DFT results

Formula	Space group	System	Theory	Remark	Result
VRh	Cmmm	-	r2SCAN+SOC	-	electronic density of states near the Fermi level (within about 0.2 eV) 0.589 states/eV per atom; ⟨v_F⟩ 3.119 10⁵ m/s
Pt-Pd-Al compound PtPd2Al	I4/mcm, tetragonal	(101) slab, 11.1 Å film	r2SCAN+SOC	-	electronic density of states near the Fermi level (within about 0.2 eV) 0.557 states/eV per atom
Rh-Pd compound Rh2Pd7	P-31m, trigonal	-	optPBE-vdW	-	electronic density of states near the Fermi level (within about 0.2 eV) 2.065 states/eV per atom
Ta-W compound Ta2W3	-	thin (001)-oriented layer, about 8 Å thick ({100} on the underlying cubic axes)	r2SCAN meta-GGA	-	electronic density of states near the Fermi level (within about 0.2 eV) 1.404 states/eV per atom
Ca-Y-Pt compound CaY4Pt5	P4/mmm, tetragonal	-	r2SCAN meta-GGA	-	electronic density of states near the Fermi level (within about 0.2 eV) 0.459 states/eV per atom
nickel silicide Ni2Si	Pmmn, orthorhombic	-	MGGAC	-	electronic density of states near the Fermi level (within about 0.2 eV) 0.360 states/eV per atom
Mg-La-Ir compound Mg4LaIr2	P4_2/mnm, tetragonal	(100) slab, 12.6 Å film	BEEF-vdW	-	electronic density of states near the Fermi level (within about 0.2 eV) 0.484 states/eV per atom
Ni-Cu-Al compound NiCu2Al2	Cm, monoclinic	(010) slab, 3.5 Å film	HSE06 hybrid DFT	doubtful	electronic density of states near the Fermi level (within about 0.2 eV) 0.269 states/eV per atom
Mg-La-Au-In compound Mg3La3AuIn2	P-62m, hexagonal	(10-10) slab, 19.9 Å film	HSE03	-	electronic density of states near the Fermi level (within about 0.2 eV) 0.840 states/eV per atom
yttrium palladium arsenide Y2PdAs2	P6_3mc, hexagonal	(10-10) slab, 14.7 Å film	HSE06 hybrid DFT	-	electronic density of states near the Fermi level (within about 0.2 eV) 0.151 states/eV per atom
scandium palladium silicide ScPdSi	P-6m2, hexagonal	(11-20) slab, 6.3 Å film	r2SCAN meta-GGA	doubtful: the cells may differ in a second way, such as a distortion that only some of them made, so their differences needn't come from the stated change	electronic density of states near the Fermi level (within about 0.2 eV) 0.523 states/eV per atom
Ag4Cu	C2/c	(001) surface, 9.2 Å film	vdW-DF	-	electronic density of states near the Fermi level (within about 0.2 eV) 0.302 states/eV per atom